{"formula": "a free-standing (110) film of 18 cation layers cut from anatase (I41/amd) TiO2", "case": "bare", "xc": "LDA on r²SCAN+rVV10 geometries", "remark": "not checked against measurements; these methods wrongly put other TiO2 phases below rutile", "relative energy E_rel (bulk P42/mnm rutile = 0) [meV per cation]": 215.6, "E_bulk(parent crystal) − E_bulk(rutile, P42/mnm) [meV per cation]": -35.8}